First-principles data

Crystal  Symmetry  Case  Method  Calculated bandgap [eV]
Cl6CrNaTl2(11-20) surface  P-3m1, trigonal  13.8 Å slab  HISS  4.46
VNiGa  P63/mmc  (11-20) surface, 4.1 Å film  HSEsol+SOC  0.00
Al2BaPt2(1 0 1) surface  I4/mmm, tetragonal  8.0 Å slab  DFT-LDA  0.00
MoSeTe3W  Pmn21, orthorhombic  two-dimensional crystal, 1 layer thick  HSE06 hybrid DFT  1.55